Simulation summary

1. Co(0001) (bare) versus SiOCH, represented by methylated amorphous SiO$_2$ with 2.8 Si–CH$_3$ and 1.4 OH per nm², initial uptake of bis(ethylcyclopentadienyl)ruthenium after the inhibitor acetylacetone (enol) (100 Pa; a full layer wherever it stays), precursor partial pressure 10 Pa: transition-state theory on rev-vdW-DF2//r2SCAN+rVV10 (no better than guessing on published processes) (remark: this method missed its lab check on sticking probabilities; first steps on ideal surfaces, not a film's selectivity; one patch of a glass that a learned potential made; the slab may have a lower form; this approach missed its lab check on selectivity; uptake on Co(0001) may be too high; uptake on SiOCH may be too high) log10 of the uptake rate on Co(0001) over that on SiOCH (250 °C) -6.1, log10 of the uptake rate on Co(0001) over that on SiOCH (350 °C) -5.8